At the GGA-PBEsol level, the neutral Sn vacancy in La$_6$NiSn$_2$ (space group P31m, No. 157) (27-atom supercell, referenced to the pure elements) shows a formation energy of 2.84 eV. According to r²SCAN, Pd$_7$Ge (space group Fm$\bar{3}$m, No. 225) has a lattice constant a of 7.809 Å. According to HSE, a Pb dopant on a Sb site in Na$_2$ScSbTe$_4$ (space group P2/m, No. 10) (1-in-4 replacement) has a substitution energy of -0.05 eV. At the MS-PBEl level, a Pt dopant on a Co site in B2 cobalt aluminide (space group Pm$\bar{3}$m, No. 221) (1-in-16 replacement) shows a density of states within about 0.4 eV of the Fermi level of 0.526 states/eV per atom.